First-principles data

compound, space group, functional, remark, E_form [eV atom⁻¹]
Cu6PtNi, P4/mmm, vdW-DF-cx, -, -0.05
Co2PdSi6, Immm, PW91, -, -0.33
TaVC2, P-6, r2SCAN meta-GGA, -, -0.09
MoSSe, P-6m2, PBE+D3(BJ), -, -0.84
In3NPAs, P3m1, DFT (PBEsol), -, 0.04
WReSe2Te2, P3m1, DFT (PBE), doubtful: it includes the strain energy of another functional's geometry, -0.04
HfTiSi2, Cmmm, r2SCAN meta-GGA, -, -0.46
PdNiGe2, P21/m, PET-OMat-S (machine-learned potential), -, -0.35